{"compound": "AlPt5Sc6", "space_group": "#10", "method": "r²SCAN", "volume [Å³/atom]": 18.0}
{"compound": "AsI2Pu2", "space_group": "#164", "method": "r2SCAN+rVV10", "volume [Å³/atom]": 33.4}
{"compound": "La2AgZn3Al4", "space_group": "P-4m2", "method": "r²SCAN", "volume [Å³/atom]": 20.2}
{"compound": "SrCrRhP2", "space_group": "I-4m2", "method": "r²SCAN", "volume [Å³/atom]": 18.5}